First-principles data

Formula & Symmetry & Theory & Elastic tensor component C44 [GPa] & ν (Hill average) & Polycrystalline longitudinal elastic wave velocity vl [km/s] & Polycrystalline shear wave velocity [km/s] & Elastic-constant Debye temperature TD [K] \\
\hline
intermetallic CoFePdNi5 & P4/mmm & MACE-MPA-0 (machine-learned potential) & 131.2 & 0.291 & 6.100 & 3.309 & 484.1 \\
niobium zirconium titanium nitride (NbZrTiN3) & P3m1 & PET-OMat-S (machine-learned potential) & 168.7 & 0.297 & 7.867 & 4.224 & 633.1 \\